First-principles data

gas-phase reaction AlH2(tBu) → AlH2 + tBu / a collision-limit estimate on ωB97M(2)//PBE0-D3(BJ) (remark: not checked against measurements) / log10 of an upper bound on the high-pressure rate constant in s⁻¹ (200 °C) -13.7 / log10 of an upper bound on the high-pressure rate constant in s⁻¹ (300 °C) -8.1 / log10 of an upper bound on the high-pressure rate constant in s⁻¹ (400 °C) -4.2
a single W adatom on W(110) with Ge in a quarter of its top layer / transition-state theory on RPBE with r²SCAN+rVV10's prefactor (remark: not checked against measurements; the added element's arrangement is assumed; the prefactor is assumed, and may be tenfold off) / rate per path of exchange with a surface atom (25 °C) 1.7e+09 s⁻¹ / rate per path of exchange with a surface atom (100 °C) 7.3e+09 s⁻¹ / rate per path of exchange with a surface atom (250 °C) 3.8e+10 s⁻¹ / rate per path of exchange with a surface atom (400 °C) 9.4e+10 s⁻¹
rearranged form of amorphous SiO2 with free OH, after adsorbing 5.5 HCl per nm², reaction HCl(g) → HCl(surface, split or whole), 1.45 nm² cell / RPBE//r²SCAN+rVV10 (remark: not checked against measurements; a rebuilt layer, which a real surface needn't reach; its edge-sharing tetrahedra may be unusually reactive; one patch of a glass that a learned potential made) / mean reaction energy (from zero up to this coverage) -0.45 eV / mean reaction energy (from 4.1 per nm² up to this coverage) 0.00 eV
MoO$_{2}$F$_{2}$* + AlH$_{2}$* → AlH$_{2}$F* + MoO$_{2}$F* on Mo(110) / harmonic transition-state theory on RPBE//rev-vdW-DF2 (remark: a lower path, on which other bonds change too, may exist) / log10 of the forward rate constant in s⁻¹ (200 °C, per site at unit coverages) 5.0 / log10 of the forward rate constant in s⁻¹ (300 °C, per site at unit coverages) 6.3 / log10 of the forward rate constant in s⁻¹ (400 °C, per site at unit coverages) 7.2 / log10 of the backward rate constant in s⁻¹ (300 °C, per site at unit coverages) -3.9
BClBr + Cl⁻ channel of DEA to gaseous BCl$_{2}$Br / CCSD(T)//ωB97X-D3(BJ) (remark: not checked against measurements) / thermochemical threshold energy at 0 K 1.49 eV
tetragonal P42/nmc Hf$_{0.5}$Zr$_{0.5}$O$_{2}$ with Pb substituting 6.25% of the cation sites and charge-compensating vacancies on 3.12% of the O sites, stress-free, one quasi-random Hf15Zr15Pb2O62 cell / r²SCAN+rVV10 (remark: the tetragonal cell is distorted, and is tetragonal only on average) / mean Born effective charge of Pb 3.40 e / mean Born effective charge of Hf 5.26 e / mean Born effective charge of Zr 5.35 e / mean Born effective charge of O -2.68 e
OZn / PBEsol (partly with r²SCAN force constants) (remark: the longest shear waves are probably too slow) / direction-averaged slow transverse sound speed 2.36 km/s / direction-averaged fast transverse sound speed 2.68 km/s
HfO$_{2}$ (Pca2₁), (101) film at -1% biaxial strain, single domain, axis 1 the long one and 3 along the polarization as counted from fluorite / LDA (remark: not checked against measurements) / elastic constant C44 100 GPa / elastic constant C55 108 GPa / elastic constant C66 151 GPa
substitutional nitrogen impurity (N_O) in amorphous InGaZnO$_{4}$, at an O site originally bonded to Ga at 1.83 Å, Zn at 1.93 Å, Zn at 1.96 Å / HSE06 (relaxed in HSE06) (remark: a learned potential made the glass; not checked against measurements, and a related check on crystals missed; one site in one model) / transition level below conduction band (0/-1) 0.68 eV / transition level above valence band (0/-1) 1.95 eV
TiN (Fm-3m), Ru migration by the vacancy mechanism, on Ti's site, paired with a vacancy of Ti, rich limits set by the pure elements or spontaneous vacancies, ignoring other compounds / optB86b-vdW on r²SCAN geometries (remark: the same calculation in r2SCAN missed its lab check; diffusion in real samples may be far faster) / activation energy of diffusion with equilibrium vacancies (Ti-rich) 5.86 eV / activation energy of diffusion with equilibrium vacancies (N-rich) 3.35 eV
AlN (000$\bar{1}$) face covered with adsorbed hydrogen, reaction H* + H* → H2(g) (recombinative desorption) at two neighbouring top atoms (N-H and N-H), H on three top atoms in four, 1.00 nm² cell / r²SCAN+rVV10 (remark: not checked against measurements; the path was followed in a higher electronic state) / reaction energy (to the adsorbed products, before desorption) 4.76 eV / desorption energy of the gaseous product 0.05 eV
gas-phase EI fragmentation PH$_{2}$(CF$_{3}$) + e⁻ → [PH(CF$_{3}$)]⁺ (rearrangement ion) + H + 2e⁻ / r²SCAN-D4//ωB97X-D3(BJ) (remark: not checked against measurements) / thermochemical threshold energy at 0 K 11.70 eV